Simulation summary

Formula	Symmetry	System	Method	Remark	Result
TiIrSi2	Pmc21	-	MACE-MPA-0 (machine-learned potential)	-	ΔE$_f$ -0.53 eV/atom
LiMnNbO$_4$	No. 95	-	HSE03	not the ground state	magnetic moment 0.71 Bohr magnetons per atom
Cu$_2$TlSe$_2$	No. 139	-	PBEsol	-	cell volume per atom 20.2 Å³ per atom
AlScO$_3$	No. 221	-	PET-OMat-S (machine-learned potential)	without LO-TO splitting	top zone-centre optical mode 838 cm-1
Au$_3$Cu$_3$Sn$_2$	No. 38	+1.5% uniaxial strain along [100]	PET-OMat-S (machine-learned potential)	-	cell volume per atom 17.5 Å³ per atom
orthorhombic tridymite (silicon(IV) oxide)	No. 20	+1% uniaxial strain along [100]	non-SCC DFTB (tight binding)	-	E$_{strained}$ − E$_{unstrained}$ 0.195 meV atom⁻¹; tension-positive uniaxial stress 0.448 GPa
Hf$_2$Zr$_3$MoN$_6$	No. 8	-0.75% biaxial strain in the (100) plane	PBE	-	DOS near E$_F$ (about ±0.4 eV) 0.363 states/eV per atom; E$_{strained}$ − E$_{unstrained}$ 2.059 meV atom⁻¹; average of the two in-plane principal stresses (tension taken as positive) -3.605 GPa
Pb$_2$TiRuO$_6$	No. 225	-	SevenNet-0 (machine-learned potential)	-	bulk modulus K 172 GPa
SrAgAs	P63/mmc	-	PBE	-	calculated E$_g$ 0.00 eV
NbReS$_4$	-	2D form, +4.8% biaxial strain in its plane	PBE	-	conduction-band effective mass 1.52 m₀
BiAsSTe$_2$	No. 160	on the lattice of BiSbSTe2	LDA	without LO-TO splitting	top zone-centre optical mode 204 cm-1
CuCo$_2$O$_2$S$_2$	No. 74	+1% uniaxial strain along [001]	PBE+U	doubtful	DOS near E$_F$ (about ±0.4 eV) 0.379 states/eV per atom
Ag2AuNbO4	P-6m2	-	AM05	doubtful: the k-mesh, or the interpolation on it, may be too coarse	DOS near E$_F$ (about ±0.2 eV) 0.163 states/eV per atom
GST-124 (GeSb$_2$Te$_4$)	-	2D form	WC	-	CBM depth below vacuum 4.19 eV
Sr$_2$FeVO$_6$	No. 123	-	PBEsol	-	cell volume per atom 11.0 Å³ per atom
RuCoIr2Si8	P2/m	-1.5% uniaxial strain along [010]	PBE	-	cell volume per atom 14.8 Å³ per atom